DFT results

At the DFT-PBEsol level, an isolated sheet of SnGeCr2Te6 (remark: doubtful: the cell and its end members may not have kept one structure) shows a ΔE_mix vs. isostructural 2D GeCrTe3 and 2D SnCrTe3 of 3.726 meV atom⁻¹.